Calculated properties

compound; case; functional; remark; net s spin on the atom (in its PAW sphere) [electrons]; net p spin on the atom (in its PAW sphere) [electrons]; net d spin on the atom (in its PAW sphere) [electrons]
amorphous InGaZnO4; "In atom (neighbours O at 2.09, 2.10, 2.14, 2.15 and 2.20 Å; nearest metal In at 3.23 Å; 2.67 Å from the defect) at interstitial H (charge 0; as H on metal; nearest metals Zn at 1.9 Å, In at 2.7 Å, Ga at 2.9 Å, Ga at 3.2 Å and In at 3.2 Å)"; LAK on r2SCAN geometries; "a learned potential made the glass; the structure isn't a minimum in HSE06; this form is never the stable one in HSE06"; -0.003; -0.002; 0.003